DFT results

Ruthenium on the gallium site in wurtzite GaN (P6₃mc, no. 186) (+1 charge state, 1 × 10²⁰ defects per cm³, excluding scattering by free carriers, isotropic average) was studied in HSE06 (partly with r2SCAN force constants) + T-matrix and Boltzmann transport (remark: the same calculation in r2SCAN missed its lab check on dopants that give free carriers; the defect's scattering is probably a little low; from a small supercell, whose images affect the defect strongly), where its phononic thermal conductivity kph at 200 K equals 229 W/m-K, its phononic thermal conductivity kph at 400 K equals 113 W/m-K and its phononic thermal conductivity kph at 600 K equals 77.7 W/m-K.